Simulation summary

At the r²SCAN+rVV10 level, the etch step F2(g) → F (on a further Si) + F (on the site's own Si and its neighbour Si), with the surface's Si-Si parted (the first reaction of F2 near the Si-O back bond of (*O)(*Si)(*SiF)SiF; O inserted in one of its back bonds) on mono-F-terminated Si(100)-(2×1) (one F bonded to each dimer atom) (1.18 nm² slab cell) (remark: not checked against measurements) shows an adsorption energy of the unreacted molecule (negative = exothermic) of -0.18 eV and a ΔE_rxn (separated reactants → product) of -6.89 eV.
At the r²SCAN+rVV10 level, the etch step (*O)3Si(OH) + HCl(g) → (*O)2SiCl(OH) + *OH (HCl breaking the Si-O back bond) on α-cristobalite SiO2(101) with 4.9 single silanols per nm² (1.63 nm² cell) (remark: not checked against measurements) shows an adsorption energy of the unreacted molecule (negative = exothermic) of -0.43 eV, a ΔE_rxn (separated reactants → product) of 0.82 eV and an E_rxn at the lowest-energy site found, separated reactants → product of 0.02 eV.